First-principles data

CsMnBr3 in P6_3/mmc
functional: r2SCAN
volumetric mass density: 4.29 g/cm3
formation energy with respect to competing phases: -33 meV per atom
cohesion energy: 3.20 eV per atom
expt.: density = 4.34 g/cm³ (CsNiCl3 type, X-ray density)